Computed values

With r²SCAN, we obtain for TaV2C (C2221) a shear modulus of 110 GPa and a modulus of elasticity in tension of 286 GPa.